Calculations on Fe3Ir2 (C2/m, no. 12) with r2SCAN yield a largest sphere-integrated spin magnetic moment of 3.03 μB.
With r²SCAN+rVV10, we obtain for NaTlTcCl6 (P-31c, no. 163) a theoretical band gap of 1.8 eV.
Calculations on Ni2Pd8Zn (C2/m, no. 12) with r2SCAN yield a size of the Zn NMR quadrupolar coupling C_Q of 3.15 MHz and a max. NQR freq. (Zn) of 0.926 MHz.
With r2SCAN, we obtain for CsNi(CN)2Br (I4/mmm, no. 139) a theoretical direct gap E_g^dir of 1.97 eV.
With r²SCAN+rVV10, we obtain for CaLaO2I (P2_1/m, no. 11) a heat of formation of -3.1 eV atom⁻¹.
Calculations on Fe4O(PO4)2 (P2_1/c, no. 14) with r²SCAN+U yield a μ_0M_s of 0.55 T.
With r2SCAN, we obtain for YCuGa4 (Cmcm, no. 63) a heat of formation of -0.4 eV atom⁻¹.
Calculations on CrPt9Sn2 (P4/mmm, no. 123) with r2SCAN yield a resistivity × MFP, worst axis of 21.8 ×10⁻¹⁶ Ω m² and a current spin polarisation P of 21 %.
Calculations on La2ScAu4Al3 (P-4m2, no. 115) with r2SCAN yield a reflectance at a wavelength of 450 nm of 52 %, a reflectance at a wavelength of 550 nm of 55 %, a reflectance at a wavelength of 633 nm of 56 % and a reflectance at a wavelength of 650 nm of 57 %.
With r²SCAN+rVV10, we obtain for AcSb (Fm-3m, no. 225) a heat of formation of -1.5 eV atom⁻¹.
With r²SCAN+rVV10, we obtain for Sb6O5F8 (P1, no. 1) an elastic constant C45 of -1.4 GPa, an elastic constant C46 of 2.4 GPa and an elastic constant C56 of 2.0 GPa.
Calculations on LaRh3SnB (Cmcm, no. 63) with r2SCAN yield a La 5d partial density of states at the Fermi level per eV per La atom of 0.41, a La 4f partial density of states at the Fermi level per eV per La atom of 0.060, a Rh 4d partial density of states at the Fermi level per eV per Rh atom of 0.29, a Sn 5s partial density of states at the Fermi level per eV per Sn atom of 0.018, a Sn 5p partial density of states at the Fermi level per eV per Sn atom of 0.34 and a B 2p partial density of states at the Fermi level per eV per B atom of 0.19.
With r²SCAN+rVV10, we obtain for gallium(III) antimonide (GaSb) (R-3m, no. 166) a volume per atom of 29 Å^3/atom.
Calculations on La3AuAl3Sn2 (P-62m) with r2SCAN yield a size of the Al NMR quadrupolar coupling C_Q of 3.96 MHz, a max. NQR freq. (Al) of 1.19 MHz, a main component V_zz of the EFG tensor at Sn of -23.6 ×10²¹ V/m² and a Sn quadrupolar asymmetry parameter η_Q of 0.00.
Calculations on BaGaAlSe4 (P4/nbm) with r²SCAN+rVV10 yield a Ba 5p electron count per atom (filled states) of 6.0, a DOS-weighted average of E − E_VBM over occupied Ba 5p states of -12.05 eV, a Ga 4s electron count per atom (filled states) of 1.0, a DOS-weighted average of E − E_VBM over occupied Ga 4s states of -6.49 eV, a Ga 4p electron count per atom (filled states) of 1.7 and an Al 3p electron count per atom (filled states) of 1.7.
Calculations on ThRu4B4 (I4_1/acd, no. 142) with r2SCAN yield an average interband ε₂ between 800 and 2500 nm of 28.
Calculations on Ta5Ga2Sb (Fmmm, no. 69) with r2SCAN yield an interband ε_2 at 0.5 eV of 61, an interband ε_2 at 0.75 eV of 40, an interband ε_2 at 1 eV of 33, an interband ε_2 at 1.25 eV of 27, an interband ε_2 at 1.5 eV of 25 and an interband ε_2 at 2 eV of 23.
Calculations on PdTe (Fm-3m) with r2SCAN yield a nearest-neighbour bond length d(Pd–Te) of 2.78 angstrom.
Calculations on C12H9BrN2 (P-1) with r²SCAN+rVV10 yield an electron effective mass m_e* at 16° from c of 0.82 m_e and an effective electron mass at 16° to the b* axis of 3.8 m_e.
With r2SCAN, we obtain for Ni2PdGa3 (P4/mmm, no. 123) a CIE 1976 lightness of 72, an a* of -5, a b* (CIELAB color) of 0.00 and a CIELAB chroma C* of 5.
With r²SCAN+rVV10, we obtain for Ca12As5N2 (C2/m) a μ_0M_s of 0.065 T and a spin polarization of the density of states at the Fermi level of 89 %.
With r2SCAN, we obtain for K4PdO4 (I4/m, no. 87) a volume per atom of 18 Å^3/atom.
With r2SCAN, we obtain for Cd2OS (I-42d, no. 122) a modulus of elasticity in shear of 16.5 GPa, a Young modulus of 46.3 GPa, a Poisson's ratio ν of 0.41, a ρ_calc of 5.59 g/cm3, a bulk modulus −V(∂P/∂V) of 81.2 GPa and a universal elastic anisotropy index of 2.1.
Calculations on C4H12N6 (P21/c) with r²SCAN+rVV10 yield an average electron effective mass of 1.70 m_e.